Calculated properties

α-Al2O3 (R-3c), interstitial Ta, net spin 1 μB at charge +4 and 0 μB at charge +3 by DD-r2SCAN (remark: the same atoms are lower as another defect; a lower electronic state was found; an unsure charge correction; one vibration describes it poorly; such barriers missed their lab check, and real ones can be far lower) -> Marcus activation energy for electron capture by the defect in charge state +4 1.30 eV, ΔE$_{b}$ for h⁺ capture (Marcus), initial charge state +3 0.92 eV